DFT results

When Mg2CdZn3O6 in Cm is calculated with DFT-PBEsol, the volume per atom is 12.4 Å³/atom.
We ran vdW-DF2 on Zn substituting for Ga (site 1 of 3) in Ga3Al2As5 in Cm (1 in 9) (remark: doubtful: it includes the strain energy of another functional's geometry) and found that its energy of substitution is 0.47 eV.